Q: What does r²SCAN give for a neutral H interstitial in YRuPdSi2 (space group I-4m2) (25-atom cell)?
A: The density of states within about 0.4 eV of the Fermi level is 0.403 states/eV per atom.

Q: What does v2-sregTM give for a Sn-on-As substitution in hexagonal Rh6SrGeAs3 (space group P-6m2) (1-in-9 replacement)?
A: The density of states within about 0.4 eV of the Fermi level is 0.465 states/eV per atom.

Task: estimate the rev-vdW-DF2 result for a neutral vacancy on the N sublattice (next to 2 Hf and 4 Ti) in monoclinic Ti4HfC2N3 (space group C2/m) (30-atom simulation cell).
Answer: density of states within about 0.4 eV of the Fermi level 0.330 states/eV per atom

Q: What does GGA-PBEsol give for an Ir-on-Pt substitution (site 2 of 3) in tetragonal Ni3Pt5Fe2 (space group P4/mmm) (20% Ir substitution)?
A: The density of states within about 0.4 eV of the Fermi level is 1.258 states/eV per atom, the spin polarisation near the Fermi level is -11.00 %, the net spin moment of the cell is 6.742 μB and the largest spin moment on one atom is 2.861 μB.

Q: What does r²SCAN-L give for a neutral vacancy on the C sublattice (next to 2 Nb and 4 Ta) in monoclinic Nb2Ta4HfC7 (space group C2/m) (28-atom simulation cell)?
A: The density of states within about 0.4 eV of the Fermi level is 0.340 states/eV per atom.

Task: estimate the HSEsol result for a Zn-on-In substitution in tetragonal InPtRh2 (space group P4/mmm) (1-in-8 replacement).
Answer: density of states within about 0.4 eV of the Fermi level 0.520 states/eV per atom

Q: What does AM05 give for Mg2IrCuO6 (space group R3)?
A: The density of states within about 0.4 eV of the Fermi level is 0.587 states/eV per atom.

Task: estimate the HSEsol result for tetragonal Nb4Ba3KO12 (space group P4/mmm).
Answer: density of states within about 0.4 eV of the Fermi level 0.197 states/eV per atom

Task: estimate the LDA result for a neutral Mo-on-Zr antisite (site 2 of 2) in Hf2Zr2MoC5 (space group R3m) (30-atom cell).
Answer: density of states within about 0.4 eV of the Fermi level 0.292 states/eV per atom

Task: estimate the GGA-PBEsol result for trigonal Mo3CrC2N2 (space group P3m1).
Answer: density of states within about 0.4 eV of the Fermi level 0.369 states/eV per atom

Task: estimate the vdW-DF3-opt1 result for Sc substituting for Zr (6-fold site) in hexagonal ZrO (space group P-62m) (16.7% Sc).
Answer: density of states within about 0.4 eV of the Fermi level 0.295 states/eV per atom

Q: What does HSE06 give for a Si-on-C substitution (site 2 of 2) in monoclinic Lu4B3C4 (space group P2/m) (1-in-16 replacement) (remark: doubtful: the cells may differ in a second way, such as a distortion that only some of them made, so their differences needn't come from the stated change)?
A: The density of states within about 0.4 eV of the Fermi level is 0.135 states/eV per atom.

Q: What does HSE06 give for a Bi-on-Ti substitution in NiAs-type titanium monoselenide (1-in-18 replacement)?
A: The density of states within about 0.4 eV of the Fermi level is 0.452 states/eV per atom.

Task: estimate the GGA-PBEsol result for Pb substituting for Sn (6-fold site) in AgIn3Sn2S8 (space group R3m) (1 in 4).
Answer: density of states within about 0.4 eV of the Fermi level 0.111 states/eV per atom

Q: What does r²SCAN give for a Cu-on-Pd substitution (12-fold site) in tetragonal ZnPd5Se (space group P4/mmm) (1-in-20 replacement)?
A: The density of states within about 0.4 eV of the Fermi level is 0.325 states/eV per atom.

Q: What does HISS give for a neutral vacancy on the C sublattice (next to 4 Al and 2 Hf) in tetragonal AlHfC2 (space group P4/mmm) (32-atom simulation cell)?
A: The density of states within about 0.4 eV of the Fermi level is 0.297 states/eV per atom.

Q: What does LDA give for Hg substituting for Ag in BeAg2SnTe4 (space group I-42m) (1 in 8) (remark: doubtful: the average over energy may be far from the value at the Fermi level itself, and can even change the other way)?
A: The density of states within about 0.4 eV of the Fermi level is 0.265 states/eV per atom.

Task: estimate the BEEF-vdW result for a neutral Rh self-interstitial in trigonal Rh2LaP2 (space group P3_221) (30-atom simulation cell).
Answer: density of states within about 0.4 eV of the Fermi level 0.500 states/eV per atom

Q: What does GGA-PBEsol give for cubic ZnPtRhSc (space group F-43m) (remark: doubtful)?
A: The density of states within about 0.4 eV of the Fermi level is 0.377 states/eV per atom.

Q: What does HSE06+D3(BJ) give for a Cl-on-Se substitution in orthorhombic W3TaS6Se2 (space group Pmm2) (1-in-4 replacement)?
A: The density of states within about 0.4 eV of the Fermi level is 0.117 states/eV per atom.

Task: estimate the HSE03 result for monoclinic La3NTeSe (space group P2_1/m).
Answer: density of states within about 0.4 eV of the Fermi level 0.395 states/eV per atom

Task: estimate the TASK result for monoclinic MnTi2Se6 (space group C2/m).
Answer: density of states within about 0.4 eV of the Fermi level 0.235 states/eV per atom, spin polarisation near the Fermi level 62.85 % and largest spin moment on one atom 3.666 μB

Q: What does LDA give for rhombohedral CoZn11Ti12N4 (space group R-3m)?
A: The density of states within about 0.4 eV of the Fermi level is 0.752 states/eV per atom.

Task: estimate the r²SCAN+D3(BJ) result for a neutral Au-on-Si antisite in V6AuSi (space group Pm-3) (32-atom cell).
Answer: density of states within about 0.4 eV of the Fermi level 1.116 states/eV per atom, net spin moment of the cell 0.000 μB and largest spin moment on one atom 0.000 μB

Task: estimate the GGA-PBEsol result for an As-on-Ge substitution (site 1 of 7) in rhombohedral Ge7Si6C3 (space group R3m) (4.76% As substitution).
Answer: density of states within about 0.4 eV of the Fermi level 0.185 states/eV per atom

Q: What does r²SCAN give for a Pd-on-Fe substitution in L12 triiron aluminide (8.33% Pd substitution)?
A: The density of states within about 0.4 eV of the Fermi level is 0.492 states/eV per atom, the spin polarisation near the Fermi level is -42.15 %, the net spin moment of the cell is 27.16 μB and the largest spin moment on one atom is 2.631 μB.

Task: estimate the MGGAC result for L10 IrNb.
Answer: density of states within about 0.4 eV of the Fermi level 0.823 states/eV per atom

Q: What does HSE06 give for an As-on-P substitution in orthorhombic Ni2PO5 (space group Fddd) (1-in-4 replacement) (remark: doubtful: the cells may be in different spin or electronic states, so their differences needn't come from the stated change)?
A: The density of states within about 0.4 eV of the Fermi level is 0.009 states/eV per atom, the net spin moment of the cell is 0.000 μB and the largest spin moment on one atom is 1.686 μB.

Q: What does vdW-DF3-opt1 give for a neutral vacancy on the Pd sublattice (site 3 of 3) in orthorhombic Sn2CuPd5 (space group Pbam) (32-atom simulation cell)?
A: The density of states within about 0.4 eV of the Fermi level is 0.379 states/eV per atom.

Q: What does LDA give for neutral antisite Ga on the Mg sublattice in cubic GaPd2Mg (space group Fm-3m) (32-atom simulation cell)?
A: The density of states within about 0.4 eV of the Fermi level is 0.389 states/eV per atom.

Q: What does HSE06 give for Cl substituting for O in Sr2Ti2AsSbOF2 (space group I4mm) (1 in 4)?
A: The density of states within about 0.4 eV of the Fermi level is 0.209 states/eV per atom.

Q: What does HSE06 give for neutral antisite In on the Au sublattice in cubic InAuSb (space group F-43m) (48-atom simulation cell)?
A: The density of states within about 0.4 eV of the Fermi level is 0.461 states/eV per atom.